Calculated properties

Q: What does r²SCAN give for Al2 Rh1 V1 (P4/mmm, tetragonal)?
A: The bare Drude plasma energy is 2.64 eV, the lowest unscreened intraband plasma energy over electric-field directions is 2.55 eV, the lowest plasmon energy ħω_pl is 19.29 eV, the quasi-static Q_LSPR (−ε_1/ε_2) at 633 nm is 0.02, the solar absorptance α_s (opaque) is 47 % and the visible light transmittance of a 10 nm film is 22 %.

Q: What does r²SCAN give for P1 Pd8 Sr2 (Amm2, orthorhombic)?
A: The bare Drude plasma energy is 3.17 eV, the lowest unscreened intraband plasma energy over electric-field directions is 1.97 eV, the quasi-static Q_LSPR (−ε_1/ε_2) at 633 nm is 0.18, the solar absorptance α_s (opaque) is 40 %, the visible light transmittance of a 10 nm film is 25 % and the spectral extent of optical hyperbolicity is 0.00 eV.

Q: What does r²SCAN give for MgCu5Al2 (P4/mmm)?
A: The bare Drude plasma energy is 8.10 eV, the lowest unscreened intraband plasma energy over electric-field directions is 7.88 eV, the lowest plasmon energy ħω_pl is 15.10 eV, the solar absorptance α_s (opaque) is 27 %, the visible light transmittance of a 10 nm film is 31 % and the spectral extent of optical hyperbolicity is 0.00 eV.

Q: What does r²SCAN give for Fe1 Ir1 Sb2 Ti2 (R3m, rhombohedral)?
A: The bare Drude plasma energy is 1.62 eV, the lowest plasmon energy ħω_pl is 16.56 eV, the solar absorptance α_s (opaque) is 56 %, the visible light transmittance of a 10 nm film is 23 %, the spectral extent of optical hyperbolicity is 0.00 eV and the ⟨ε_2^inter⟩ (800–2500 nm) is 7.3.